Task: estimate the N12 result for HfSn2O6 [P-31m] (+2.4% uniaxial strain along [0001]).
Answer: computed band gap 3.20 eV

Q: What does PBEsol give for NaAuC2 [P-6m2, hexagonal]?
A: The computed band gap is 1.86 eV.